Crystal, Symmetry, Case, Theory, Remark, Result
tetragonal La2RuPd, P4/mmm, -, GGA-PBEsol, -, mean atomic volume 23 Å3/atom
CaMnAs, P4/nmm, on the lattice of BaMnAs, HSE06+D3(BJ), doubtful: it relaxed to a cell whose proportions differ from the given one's by over 8%, lowest zone-center optical phonon frequency (negative if imaginary) 84.62 cm⁻¹
tetragonal TiVAs, P4/nmm, -, r²SCAN, -, density 6.024 g/cc; mean nearest-neighbour (NN) spacing 2.525 angstrom; a 3.466 angstrom; cell length c 7.974 angstrom; average As-site bond length (6 nearest neighbors) 2.590 angstrom
NaMoTl2F6, Fm-3m, +1% biaxial strain in the (111) plane, DD-r²SCANH, -, magnetic moment 0.3 μB/atom
rhombohedral ordered SnGe1.5Si0.5N4, R3m, +0.75% uniaxial deformation along [0001], AM05, -, calculated lowest direct bandgap 1.518 eV
trigonal ordered In0.25Ga0.75Te0.5S0.5, P3m1, "[1-100], [11-20] shear strain component = +2.25%", PET-MAD-S 1.6+D3(BJ) (machine-learned potential), -, lowest zone-center optical phonon frequency (negative if imaginary) 20.61 cm⁻¹
rhombohedral SrNiAu2, R3m, -, HSE, -, DOS within ~0.2 eV of EF 0.343 states/eV per atom; average Fermi velocity 7.807 10⁵ m/s
Ba2HfO4, I4/mmm, -, HSE, -, calculated bandgap 4.9 eV
tetragonal Ba2SrNSb, P4/mmm, lattice fixed to that of Ba2SrNBi, HSE, -, calculated bandgap 0.4 eV
tetragonal ZnLa2, P4/mmm, -, HSE, without LO-TO splitting, maximum zone-center phonon frequency (no LO-TO splitting) 119 cm⁻¹
tetragonal ZnAl3, I4/mmm, -, SevenNet-0 (machine-learned potential), -, compression modulus 66 GPa
trigonal KSrBiBr6, P312, -, CAM-B3LYP, -, mean atomic volume 41 Å3/atom
Ti2ZnGe3, Amm2, -, HSE12s, -, DOS within ~0.2 eV of EF 0.371 states/eV per atom
MnRu2Sb, Fm-3m, -, LDA (VWN), -, magnetic moment 1.0 μB/atom
tetragonal Fr2NaBiH2F4, I4/mmm, -, GGA-PBEsol, -, enthalpy of formation -1.7 eV atom⁻¹
monoclinic PbHg2S3, Cc, -, SOGGA, -, electron band mass 0.30 m_0